When Fd-3m Lu2Sn2O7(110) on R3m GeTe(11-20), fit 2 is calculated with r2SCAN+rVV10 with HSE06 band edges, the valence offset (film less substrate) is -3.12 eV and the conduction offset (film less substrate) is 0.622 eV.